DFT results

MACE-MPA-0 (machine-learned potential) run on monoclinic Ge2BiSbSe5 in #8 finished: volume = 29.0 Å³ per atom
GGA-PBE run on trigonal Sc2AlN3 in #164 finished: calculated widest gap near the Fermi level = 0.360 eV, calculated gap between filled and empty levels = 0.360 eV
PBE+D3 run on PbSi2C3 in Imm2, (100) surface, 4.9 Å film finished: work function = 4.53 eV
GGA-PBE run on tetragonal TiS2 (titanium disulphide) in #122, (110) surface plane, 7.6 Å thin film (remark: doubtful: the cells may differ in a second way, such as a distortion that only some of them made, so their differences needn't come from the stated change) finished: surface energy = -0.04 J/m²
PBE+D3(BJ) run on orthorhombic In2Te5 (diindium pentatelluride) in #36, freestanding sheet, 1 ML finished: formation energy = -0.06 eV per atom
DFT-LDA run on FeB-type HfSi in Pnma, (100) surface, 17.0 Å film finished: mean distance to the nearest neighbour = 2.534 Å, distance between the film's outermost nuclei = 15.36 Å, shortest distance between two atoms = 2.402 Å
GGA-PBEsol run on monoclinic ZnSnAsP in #9, (010) surface plane, 8.1 Å thin film finished: surface energy = 0.70 J/m²
GGA-PBE run on orthorhombic NbW3C4 in #44, (100) surface plane, 4.4 Å thin film finished: mean distance to the nearest neighbour = 2.087 Å, distance between the film's outermost nuclei = 2.870 Å, shortest distance between two atoms = 2.035 Å